{"formula": "Cu1 Ga2 Pd1", "sg": "P4/mmm", "xc": "MACE-MPA-0 (machine-learned potential)", "arithmetic mean of the Voigt and Reuss shear moduli [GPa]": 11.42, "E_VRH [GPa]": 33.01, "elastic constant C11 [GPa]": 125.9, "elastic constant C12 [GPa]": 73.94, "elastic constant C13 [GPa]": 103.4, "elastic constant C33 [GPa]": 117.4}
{"formula": "Rb2TeCl6", "sg": "I4/m", "xc": "LDA", "arithmetic mean of the Voigt and Reuss shear moduli [GPa]": 9.37, "E_VRH [GPa]": 24.62, "elastic constant C11 [GPa]": 37.88, "elastic constant C12 [GPa]": 11.92, "elastic constant C13 [GPa]": 17.82, "elastic constant C33 [GPa]": 28.30}
{"formula": "ordered Hf0.75Zr0.25N", "sg": "Pmmm", "xc": "MACE-MPA-0 (machine-learned potential)", "arithmetic mean of the Voigt and Reuss shear moduli [GPa]": 127.7, "E_VRH [GPa]": 331.2, "polycrystalline Poisson's ratio ν (Hill average)": 0.297, "polycrystalline P-wave velocity [km/s]": 6.066, "transverse sound velocity v_t of the polycrystalline aggregate [km/s]": 3.261, "Θ_D (elastic) [K]": 476.1}
{"formula": "Au6 In3 Nb2 Ta1", "sg": "Cmmm", "xc": "PET-OMAD-S (machine-learned potential)", "arithmetic mean of the Voigt and Reuss shear moduli [GPa]": 19.31, "E_VRH [GPa]": 54.96, "polycrystalline Poisson's ratio ν (Hill average)": 0.423, "polycrystalline P-wave velocity [km/s]": 3.164, "transverse sound velocity v_t of the polycrystalline aggregate [km/s]": 1.157, "Θ_D (elastic) [K]": 148.8}
{"formula": "Ga1 Ru1 Sc1", "sg": "Cmcm", "xc": "MACE-MPA-0 (machine-learned potential)", "arithmetic mean of the Voigt and Reuss shear moduli [GPa]": 52.18, "E_VRH [GPa]": 131.0, "polycrystalline Poisson's ratio ν (Hill average)": 0.255, "polycrystalline P-wave velocity [km/s]": 4.781, "transverse sound velocity v_t of the polycrystalline aggregate [km/s]": 2.741, "Θ_D (elastic) [K]": 351.2}
{"formula": "Al2 N3 Sc1", "sg": "I-4m2", "xc": "PBEsol", "arithmetic mean of the Voigt and Reuss shear moduli [GPa]": 69.61, "E_VRH [GPa]": 184.9, "elastic constant C11 [GPa]": 329.5, "elastic constant C12 [GPa]": 57.58, "elastic constant C13 [GPa]": 148.9}
{"formula": "Al2 In1 S2 Se1", "sg": "C2/m", "xc": "PET-OMat-S+D3(BJ) (machine-learned potential)", "arithmetic mean of the Voigt and Reuss shear moduli [GPa]": 14.90, "E_VRH [GPa]": 37.24, "highest Gamma-point phonon wavenumber of the calculated cell [cm-1]": 469.3, "formation energy referenced to the C2/m phases of InAl2S3 and InAl2Se3 [meV atom⁻¹]": -6.830, "polycrystalline Poisson's ratio ν (Hill average)": 0.250}
{"formula": "Mo2 Nb1 Ru1", "sg": "Imm2", "xc": "PET-OMAD-S (machine-learned potential)", "arithmetic mean of the Voigt and Reuss shear moduli [GPa]": 84.38, "E_VRH [GPa]": 227.1, "polycrystalline Poisson's ratio ν (Hill average)": 0.345, "polycrystalline P-wave velocity [km/s]": 5.856, "transverse sound velocity v_t of the polycrystalline aggregate [km/s]": 2.846, "Θ_D (elastic) [K]": 382.9}
{"formula": "O4 Pt1 Zr1", "sg": "I4_1md", "xc": "SevenNet-l3i5 (machine-learned potential)", "arithmetic mean of the Voigt and Reuss shear moduli [GPa]": 60.57, "E_VRH [GPa]": 165.6, "elastic constant C11 [GPa]": 385.9, "elastic constant C12 [GPa]": 30.44, "elastic constant C13 [GPa]": 183.7, "elastic constant C33 [GPa]": 334.3}
{"formula": "ordered Zr1.5Ti0.5N2O", "sg": "Cm", "xc": "PBEsol", "arithmetic mean of the Voigt and Reuss shear moduli [GPa]": 82.09, "E_VRH [GPa]": 212.9, "highest Gamma-point phonon wavenumber of the calculated cell [cm-1]": 681.4, "polycrystalline Poisson's ratio ν (Hill average)": 0.297, "polycrystalline P-wave velocity [km/s]": 7.334, "transverse sound velocity v_t of the polycrystalline aggregate [km/s]": 3.943}
{"formula": "ordered Mg0.4Cd0.6S0.8Te0.2", "sg": "R3m", "xc": "MACE-MPA-0 (machine-learned potential)", "arithmetic mean of the Voigt and Reuss shear moduli [GPa]": 14.79, "E_VRH [GPa]": 40.10, "elastic constant C11 [GPa]": 66.91, "elastic constant C12 [GPa]": 38.18, "elastic constant C13 [GPa]": 31.45, "elastic constant C33 [GPa]": 79.37}
{"formula": "C4 Hf3 Mo1", "sg": "Pmmm", "xc": "PET-OMat-S (machine-learned potential)", "arithmetic mean of the Voigt and Reuss shear moduli [GPa]": 179.7, "E_VRH [GPa]": 436.7, "polycrystalline Poisson's ratio ν (Hill average)": 0.215, "polycrystalline P-wave velocity [km/s]": 6.463, "transverse sound velocity v_t of the polycrystalline aggregate [km/s]": 3.894, "Θ_D (elastic) [K]": 561.6}